r2SCAN predicts that Mn2 S1 Se1 (R3m) has a maximum local moment m_max of 4.17 μB, a saturation magnetic polarisation Js of 0.00 T and a FM stabilisation energy against the most favourable competing order of -167 meV per magnetic atom.